Simulation summary

Within DFT (LDA), rock salt Al0.67Sc0.33N with Zn on 2.08% of the cation sites and Hf on 2.08% of the cation sites (stress-free, one quasi-random Al30Sc16HfZnN48 cell) (remark: the same calculation in HSE06 missed its lab check) is found to have a calculated electronic band gap (counting any defect levels) of 1.09 eV.
polar orthorhombic (Pca21) Hf₀.₅Zr₀.₅O₂ with N on 3.12% of the anion sites and compensating vacancies on 1.56% of the O sites ((111) film, in-plane biaxial strain -2%, a single quasi-random Hf₁₆Zr₁₆O₆₁N₂ configuration) was studied in HSE06 on r²SCAN+rVV10 geometries (remark: not checked against measurements), where its calculated electronic band gap (counting any defect levels) equals 4.68 eV.
(Mg, Si)-codoped w-Al₀.₆₇Sc₀.₃₃N with Mg on 2.08% and Si on 2.08% of cation sites (fully relaxed Al₃₀Sc₁₆SiMgN₄₈ supercell, one special quasi-random structure) was studied in DFT (LDA) (remark: the same calculation in HSE06 missed its lab check), where its calculated electronic band gap (counting any defect levels) equals 3.25 eV.
Within HSE06 on r²SCAN+rVV10 geometries, polar orthorhombic (Pca21) ZrO2 with Ti on 12.5% of the cation sites ((111) film at 0% biaxial strain, one quasi-random Zr28Ti4O64 cell, uniform polarization reversal through the tetragonal structure) is found to have a calculated electronic band gap (at the transition state) of 4.68 eV.
Within DD-PBE0 on r²SCAN+rVV10 geometries, a perovskite (BaTiO₃)_8 cell with Gd occupying 2 of the Ba positions and 1 more left vacant (lowest-energy configuration found, relaxed to zero stress, space group P4mm) (remark: not checked against measurements; functionals give different forms of the perovskite cell; 4f levels left out) is found to have a calculated electronic band gap of 3.56 eV.
Within HSE06 on r²SCAN+rVV10 geometries, La-doped t-ZrO₂ (P42/nmc) with 6.25% cation substitution, 1.56% charge-compensating and 3.12% uncompensated O vacancies per O site (fully relaxed Zr₃₀La₂O₆₁ supercell, one special quasi-random structure) (remark: not checked against measurements) is found to have a calculated electronic band gap (counting any defect levels) of 1.78 eV.
Within HSE06 on r²SCAN+rVV10 geometries, polar orthorhombic (Pca21) ZrO2 with Ga on 6.25% of the cation sites and compensating vacancies on 1.56% of the O sites (clamped to the polar phase's (111) plane at +3% biaxial strain, in its own lowest orientation, one quasi-random Zr30Ga2O63 cell) (remark: not checked against measurements; the best-oriented polar phase is strongly distorted) is found to have a calculated electronic band gap (counting any defect levels) of 5.12 eV.
Within DFT-PBEsol, Y+Mo co-substituted Hf₀.₅Zr₀.₅O₂ with the tetragonal P42/nmc structure (cation-site fractions: 12.5% Y, 6.25% Mo) (fully relaxed Hf₁₃Zr₁₃Y₄Mo₂O₆₄ supercell, one special quasi-random structure) (remark: not checked against measurements; the tetragonal cell is distorted, and is tetragonal only on average) is found to have a calculated electronic band gap (counting any defect levels) of 2.32 eV.
Hf-doped rocksalt ZnO with Hf on 2.08% of cation sites and charge-compensating cation vacancies on 2.08% (fully relaxed Zn₄₆HfO₄₈ supercell, one special quasi-random structure) was studied in DFT-r2SCAN (remark: the same calculation in HSE06 missed its lab check), where its calculated electronic band gap (counting any defect levels) equals 1.57 eV.
Within DFT-PBEsol, a (100)-oriented anatase TiO₂/ZrO₂ superlattice (sublayers of 2 and 2 cation planes, respectively, stress-free P2/c structure) (remark: not checked against measurements) is found to have a calculated electronic band gap of 2.80 eV.
rock salt GaN with Li on 2.08% of the cation sites and Hf on 4.17% of the cation sites (stress-free, one quasi-random Ga45Hf2LiN48 cell) was studied in DFT-r2SCAN (remark: the same calculation in HSE06 missed its lab check), where its calculated electronic band gap (counting any defect levels) equals 1.04 eV.
Within HSE06 on r²SCAN+rVV10 geometries, monoclinic (P21/c) Hf0.5Zr0.5O2 with Sn on 6.25% of the cation sites (clamped to the polar phase's (111) plane at +2% biaxial strain, in its own lowest orientation, one quasi-random Hf15Zr15Sn2O64 cell) (remark: not checked against measurements) is found to have a calculated electronic band gap (counting any defect levels) of 5.48 eV.
a 3-layer stack of α-In2Se3 (fourfold side down) in AbBcA CaAbC BcCaB stacking (anion positions in capital letters, lowest atomic plane first) was studied in optB86b-vdW (remark: not checked against measurements; rough, as the gap is nearly or fully closed; a negative gap means that bands overlap), where its calculated electronic band gap equals -0.08 eV.
Zn-Mo co-doped m-ZrO₂ (P21/c), 6.25 cat% Zn and 6.25 cat% Mo (fully relaxed Zr₂₈Zn₂Mo₂O₆₄ supercell, one special quasi-random structure) was studied in HSE06 on r²SCAN+rVV10 geometries (remark: not checked against measurements), where its calculated electronic band gap (counting any defect levels) equals 3.21 eV.
a bilayer of GaSe-type Ga2SSe (S-Ga-Ga-Se from the bottom) on HfS2 in AbC AccA stacking (sites lettered from the bottom, anions in capitals, strained to a common lattice) was studied in rev-vdW-DF2 with spin-orbit coupling (remark: not checked against measurements), where its calculated electronic band gap equals 0.89 eV.
polar Pca2₁ HfO₂ containing In on 6.25% of cation sites together with compensating O-site vacancies on 1.56% of O sites (epitaxially strained to the (111) plane of the polar phase at -2% biaxial strain, in its own lowest-energy orientation, single Hf₃₀In₂O₆₃ SQS) was studied in HSE06 on r²SCAN+rVV10 geometries (remark: not checked against measurements), where its calculated electronic band gap (counting any defect levels) equals 5.08 eV.
Within HSE06 on r²SCAN+rVV10 geometries, rock salt Al0.67Sc0.33N with P on 4.17% of the anion sites (fully relaxed Al₃₂Sc₁₆P₂N₄₆ supercell, one special quasi-random structure) (remark: this method missed its lab check) is found to have a calculated electronic band gap (counting any defect levels) of 1.95 eV.
aluminum-doped Hf₀.₇₅Zr₀.₂₅O₂, monoclinic P21/c polymorph, 6.25% cation-site substitution, 1.56% of O sites vacant as compensation (fully relaxed Hf₂₃Zr₇Al₂O₆₃ supercell, one special quasi-random structure) was studied in HSE06 on r²SCAN+rVV10 geometries (remark: not checked against measurements), where its calculated electronic band gap (counting any defect levels) equals 5.52 eV.
Within HSE06 on r²SCAN+rVV10 geometries, polar Pca2₁ ZrO₂ containing La on 6.25% of cation sites together with compensating O-site vacancies on 1.56% of O sites ((111) thin film, in-plane biaxial strain +2%, one Zr₃₀La₂O₆₃ quasirandom supercell, homogeneous ferroelectric switching with the path passing through the tetragonal polymorph) (remark: the tetragonal structure is distorted) is found to have a calculated electronic band gap (at the transition state) of 4.82 eV.
wurtzite GaN doped with 8.33% In on the cation sites (uniform switching path through layered-hexagonal, (0001) film, ε_biax = 0%, one quasirandom Ga₄₄In₄N₄₈ cell) was studied in HSE06 on r²SCAN+rVV10 geometries, where its calculated electronic band gap (at the transition state) equals 3.07 eV.
Within DFT-r2SCAN, orthorhombic antipolar HfO₂ (space group No. 61, Pbca) containing calcium on 3.12% and tantalum on 6.25% of its cation sites (fully relaxed Hf₂₉Ta₂CaO₆₄ supercell, one special quasi-random structure) (remark: not checked against measurements) is found to have a calculated electronic band gap (counting any defect levels) of 4.22 eV.
layered hexagonal (held flat) AlN with Ca on 8.33% of the cation sites and Sn on 8.33% of the cation sites (stress-free, one quasi-random Al40Ca4Sn4N48 cell) was studied in DFT (LDA) (remark: the same calculation in HSE06 missed its lab check), where its calculated electronic band gap (counting any defect levels) equals 2.08 eV.
Within HSE06 on r²SCAN+rVV10 geometries, Mg-Mo co-doped m-ZrO₂ (P21/c), 3.12 cat% Mg and 3.12 cat% Mo (fully relaxed Zr₃₀MgMoO₆₄ supercell, one special quasi-random structure) (remark: not checked against measurements) is found to have a calculated electronic band gap (counting any defect levels) of 3.01 eV.
Within r²SCAN+rVV10, AbA BcB-stacked Janus bilayer MoSSe (S-Mo-Se/Se-Mo-S) (biaxial strain of +4%, stacking sequence read from the bottom up, capital letters denote anions) (remark: not checked against measurements) is found to have a calculated electronic band gap of 0.64 eV.